HBr on the bare molybdenum (110) surface, molecular adsorption, coverage 0.89 nm⁻² by vdW-DF2 (remark: at best metastable, as a reacted form is lower in r2SCAN+rVV10) => shortest bond from adsorbate Br to surface Mo 3.01 Å